First-principles data

Crystal	Case	Functional	Remark	Result
hydroxylated α-cristobalite SiO2(101) (single silanols, 4.9 OH/nm²)	band of the C-H stretch of CH2 bonded to C and N (the higher in wavenumber of 2 such; one mode per cell) at the reacting site after the step O-H* + SiMe3(NEt2) → O-SiMe2(NEt2)* + CH4, 1.6 nm² surface cell	rev-vdW-DF2	not checked against measurements; the product may have lower forms	surface-normal component of the infrared intensity per cell 1.5 km/mol
a-Si3N4 surface model with NH2 and NH terminations (areal densities of 4.3 and 4.3 nm⁻², respectively)	band of the antisymmetric N-C stretch of CH3 bonded to N (mixed with the rock of CH3 bonded to N; the higher in wavenumber of 2 such; 3 modes per cell) at the reacting site after the step N-H* + Hf(NMe2)4 → N-Hf(NMe2)3* + HNMe2, 1.2 nm² surface cell	PBEsol	not checked against measurements; one small patch, and a learned potential made the glass; the product may have lower forms	surface-normal component of the infrared intensity per cell 9.2 km/mol
Si(100)-(2×1):H with one H bonded to each Si of every dimer	band of the umbrella of CH3 bonded to N (2 modes per cell) at the reacting site after the step Si-H* + Mo(NtBu)2(NMe2)2 → Si-Mo(NtBu)2(NMe2)* + HNMe2, 1.2 nm² surface cell	PBEsol	not checked against measurements; the product may have lower forms; rough, from few k-points	in-plane infrared intensity I_x + I_y per cell 9.3 km/mol
clean Mo(110)	band of the rock of CH3 bonded to Si (mixed with the rock of CH3 bonded to Mo and Si; the lower in wavenumber of 2 such; one mode per cell) at the reacting site before the step F* + SiMe3* → SiMe3F (earlier: SiMe3F dissociates at its bond to F), 1.1 nm² surface cell	PBEsol	not checked against measurements	surface-normal component of the infrared intensity per cell 2.0 km/mol